DFT results

1. bare Pt(111), surface Pt atom (bonded to 9 Pt, and to N of the adsorbate; 0.1 Å above the adsorbate-free surface's top heavy atom; one of 2 alike) beside reacted SiH(NMe2)3 (split into C6H18N3Si (on Pt) and H (on Pt)), coverage 0.94 per nm²: r2SCAN on r2SCAN+rVV10 geometries (remark: other products may be lower) Pt Bader charge (ground state) 0.08 e, net Bader charge of the core-ionized platinum atom, core-hole charge included 0.11 e, full span of initial-state Pt 4f7/2 XPS shifts within the set of like atoms (highest − lowest) 0.07 eV